1. wurtzite GaN with substitutional Zn on 12.5% of cations, charge-compensated by N vacancies on 4.17% of the N sublattice, zero stress, one Ga42Zn6N46 special quasirandom structure (SQS), single-domain: DFT-r2SCAN (remark: not checked against measurements) second-order elastic constant C11 310 GPa, second-order elastic constant C12 119 GPa, second-order elastic constant C13 89 GPa, second-order elastic constant C33 343 GPa, second-order elastic constant C44 81 GPa
2. interstitial H near the pseudomorphic Al0.25Ga0.75N/GaN(0001) interface, 5.0 Å into the Al0.25Ga0.75N from interface 1, the Ga face, (0001), of GaN against Al0.25Ga0.75N, bonded to 1 Ga + 1 N at charge +1, bonded to 1 Al + 2 Ga at charge -1: DFT-HSE06 (remark: one site in one model) M_tot (spin) for charge state -1 0.00 μB, shortest bond distance from the H atom, to a neighbouring Al, charge state -1 1.766 Å, partial charge of the hydrogen atom from intrinsic atomic orbitals, charge state -1 -0.27 e
3. amorphous In-Ga-Zn oxide (In:Ga:Zn = 3:1:1), Zn atom (bonded to 4 O; 3.94 Å from the defect) at an O vacancy holding one H (charge -1; as H on metal; the missing O was bonded to 2 In and 2 Zn; nearest metals Ga at 1.6 Å, In at 1.6 Å, Zn at 2.1 Å, Ga at 3.2 Å and Zn at 3.4 Å): LAK on r2SCAN geometries (remark: such values missed their lab check; a learned potential made the glass; it may ionize in a larger cell; metals trap two of the electrons, and in HSE06 such forms are almost never as stable as charge +1; the sign means little, as η is near 1) ⁶⁷Zn NMR quadrupolar coupling parameter C_Q -12.7 MHz
4. Ba-substituted perovskite SrZrO3 (6 Ba on Sr sites per 8 formula units), one quasirandom cell at its zero-stress lattice parameters, P21/m space group, pseudocubic axes ordered a ≤ b ≤ c: DFT-PBEsol (remark: the same calculation in PBEsol on the r2SCAN+rVV10 structure missed its lab check) aa component of the electronic dielectric tensor 4.86, ε^∞_bb 4.86, clamped-ion dielectric constant in the c direction 4.93
5. InGaZnO4 (amorphous, bare surface), O atom (bonded to Mo, and to Ga of the surface) of intact adsorbed MoO2Cl2, 0.86 nm⁻² coverage: PBEsol ΔSCF on r2SCAN+rVV10 geometries (remark: its lab check passed, but had no case like this; one small patch, and a learned potential made the glass; partly dissociated, with a bond stretched by over 18%; at best metastable, as a reacted form is lower; less sure, as electrons probably drifted into a level that the hole pulls down) O 1s BE (vs. E_vac of the adsorbate-free surface, one-point calibration to experiment) 537.17 eV, O 1s binding energy shift relative to the substrate peak 1.08 eV
6. gas-phase reaction LaCp2(OtBu) → LaCp2 + OtBu: PBE0-D3(BJ) La-O internuclear distance to the outgoing ligand in the undissociated reactant 2.127 Å, total WMBO to the leaving ligand 1.07, relaxed bond stiffness (inverse compliance) of the bond being cleaved 243 N/m, q_Bader(LG), reactant (LG = leaving group) -0.70 e, ΔE_elec for dissociation into unrelaxed fragments 477 kJ/mol
7. RuAl (Pm-3m), Al vacancy: DFT-r2SCAN (remark: this method missed its lab check on diffusion in compounds; its lowest form is Ru vacancy plus Ru on Al's site; uses lower magnetic states in which it wasn't relaxed) diffusion barrier 2.70 eV, activation energy for diffusion (formation + migration), stoichiometric crystal at 300 °C 5.21 eV, energy of the migration saddle point above the unreconstructed defect configuration 1.85 eV
8. gas-phase reaction ZnMe(tBu) → ZnMe + tBu: a collision-limit estimate on r2SCAN-D4//PBE0-D3(BJ) (remark: not checked against measurements) log₁₀ of the upper-bound high-pressure-limit rate coefficient in s⁻¹ at 200 °C -5.3, log₁₀ of the upper-bound high-pressure-limit rate coefficient in s⁻¹ at 300 °C -1.0, log₁₀ of the upper-bound high-pressure-limit rate coefficient in s⁻¹ at 400 °C 1.9
9. zinc-blende aluminium arsenide (F-43m, No. 216), lanthanum substitutional on aluminum (La_Al), 1 × 10²⁰ neutral defects per cubic centimeter: r2SCAN + T-matrix and Boltzmann transport (remark: this method missed its lab check) relative decrease in lattice thermal conductivity κ_L at 300 K 74 %, defect contribution to the thermal resistivity at 300 K 29 m K/kW
10. CH2N_ad → CH2_ad + N_ad on TiSi2(021) (C49 phase, Si termination, axes b > c > a): optB88-vdW//rev-vdW-DF2 (remark: not checked against measurements) reaction energy for separately adsorbed reactants and products -0.64 eV
11. Sn_i in amorphous AlN, charge state 0, averaged over the lowest-energy site in each cell: HSE06 on r2SCAN geometries (remark: not checked against measurements; a learned potential made the glass; the glass settled further in some cells) E_sol (ref. free Sn atom) -0.52 eV
12. dissociation of adsorbed Mo(CO) into Mo* and CO* on Mo(110): harmonic transition-state theory on RPBE//rev-vdW-DF2 200 °C forward rate constant, log10(k/s⁻¹) 12.6, 300 °C forward rate constant, log10(k/s⁻¹) 12.9, 400 °C forward rate constant, log10(k/s⁻¹) 13.1, log₁₀(k_−1/s⁻¹), reverse step, per site with θ = 1 for each reacting adsorbate, T = 300 °C 13.1
13. thermal atomic layer deposition of Ir on Ir(111) using IrCl(CO)3, CH3CH2I and H2, pulsed in that order, doses: 10 Pa for 2 s then 100 Pa for 10 s then 100 Pa for 10 s, with 5 s purges: a mean-field microkinetic model on r2SCAN+rVV10//rev-vdW-DF2 (worse than guessing on published processes) (remark: this model missed its lab check; the model has no sink for the precursor's carbon, so any that stays limits growth) ALD window lower temperature limit, 50–400 °C scan 125 °C
14. zircon-type hafnium orthosilicate, nitrogen substitutional on oxygen (N_O), charge +2, spin 1/2, about C1 symmetry, nucleus: Hf with 8 O at 2.03 to 2.49 Å, 3.4 Å from the atom with the most spin: PBEsol on HSE06 geometries (remark: a lower, rearranged state exists; the isotropic part lacks core polarization) isotropic hyperfine coupling constant of ¹⁷⁷Hf 5.45 MHz, ¹⁷⁷Hf anisotropic hyperfine parameter b (A∥ = a + 2b) 1.19 MHz
15. Si vacancy with added 4 H near the interface of SiO2 on the polar faces of 4H-SiC, Si-face (0001) 4H-SiC under study at interface 1 with SiO2, defect depth 3.2 Å in the 4H-SiC: HISS (remark: one site in one model; shallow levels aren't counted) charge state stable throughout the bandgap of 4H-SiC 0.00 e
16. the reaction Al(C2H5)3* → Al(C2H5)2* + C2H5* on Al/Sc-terminated Al3Sc(111) precovered with 10.3 Sc per nm², 1.16 nm² cell: harmonic transition-state theory on optB88-vdW//rev-vdW-DF2 (remark: the same calculation in rev-vdW-DF2 missed its lab check on clean surfaces' barriers; the saddle has no imaginary mode on a rigid slab; the surface itself rearranges; the program warned about an electronic state; may be too fast, as any rise to the separated fragments isn't counted) base-10 logarithm of the reactive sticking coefficient at 300 °C 0.0
17. oxygen vacancy (V_O) close to the interface between amorphous HfO2 and amorphous Al2O3, distance to interface 2 = 0.5 Å, in a-HfO2, nearest neighbors 1 × Al, 3 × Hf: DFT-HSE06 (remark: one site in one model; a metastable level; not converged with the cell's size; a lower structure may be missing; this method missed its lab check; includes rebonding) ε_vert(+1→+2) − E_VBM(a-HfO2) 1.81 eV, E_rel (q: +1 → +2, after the vertical transition) 2.54 eV, 1D configuration coordinate offset ΔQ, charge states +2/+1 21.7 amu^½ Å
18. polar Pca2₁ ZrO2 containing Mn on 9.38% of cation sites together with compensating O-site vacancies on 4.69% of O sites, stress-free, one Zr29Mn3O61 SQS, monodomain, 1 = long axis, 3 = polarization direction with fluorite as the nonpolar reference: r2SCAN+rVV10 (remark: not checked against measurements; a more distorted form of the stress-free polar phase is lower) piezoelectric stress constant e33 -0.62 C m⁻², piezoelectric stress constant e31 -0.06 C m⁻², piezoelectric stress constant e32 -1.05 C m⁻², piezoelectric stress constant e15 0.21 C m⁻², piezoelectric stress constant e24 0.85 C m⁻²
19. HfZrO4 (Pc), La on Hf's site, polar orthorhombic phase, Hf and Zr in alternate (001) planes, charge +1, spin 1, about C1 symmetry, nucleus: Zr with 7 O at 2.03 to 2.28 Å, 7.62 Å from the atom with the most spin: DFT-HSE06 (remark: a lower, rearranged state exists; the defect's images may have set the spin's place; the isotropic part is numerically unsure by about 3 MHz; the isotropic part lacks core polarization) a_iso(⁹¹Zr) -7.18 MHz
20. amorphous phase of In-Ga-Zn-O with 4:1:1 cation stoichiometry, O atom (bonded to 2 Ga and 1 Zn; 2.85 Å from the defect) at an O vacancy (charge 0; the missing O was bonded to 2 In and 2 Ga; nearest metals Ga at 1.5 Å, Ga at 1.7 Å, In at 2.3 Å, In at 2.4 Å and Ga at 3.4 Å): DFT-r2SCAN (remark: not checked against measurements; a learned potential made the glass; the structure isn't a minimum in HSE06; with the core hole its sign may differ) initial-state oxygen 1s core-electron binding energy minus its mean value in the film without defects -0.14 eV, initial-state O 1s core-level binding energy shift relative to the same atom in the defect-free structure 0.06 eV
21. OH-terminated amorphous Al2O3 (7.2 OH nm⁻²), reaction Mo(CO)6 → Mo(CO)5* + CO at a full inhibitor layer of butylamine (bound by BuNH2 + OH* → C4H10N* + H2O; 3.6 per nm²), 1.11 nm² supercell: optB88-vdW//r2SCAN+rVV10 (remark: not checked against measurements; an unconfirmed saddle; one patch of a glass that a learned potential made; the slab has a lower form) E_TS − E(separated reactants) 0.61 eV, surface reaction barrier starting from the adsorbed state 1.27 eV
22. one Bi atom on free-standing monolayer 1H-MoS2 with a 21.8° tilt boundary of pentagons and heptagons, with S-S bonds, at the transition state for passing through: r2SCAN+rVV10 vertical distance from the sheet midplane 0.37 Å, Bader charge on the Bi atom 1.11 e, nearest-neighbor Bi–S distance 2.48 Å, nearest-neighbor Bi–Mo distance 2.75 Å, distortion energy of the sheet 3.80 eV
23. bare W(110), etch step NF3(g) → F (on 1 W) + NF2 (on 1 W) (NF3 breaking its N-F bond), 1.13 nm² cell: transition-state theory on RPBE//r2SCAN+rVV10 (remark: not checked against measurements) log10 of the reaction rate per free site (s⁻¹) from the gas at 1 Torr and 600 °C 0.7
24. an isolated pair of neutral Ge and Xe atoms, lowest electronic state found, classical scattering by the repulsive part of the potential, by centre-of-mass energy: scalar-relativistic MP2 (remark: not checked against measurements) transport cross section at 100 eV 5.06 Å², transport cross section at 300 eV 3.09 Å²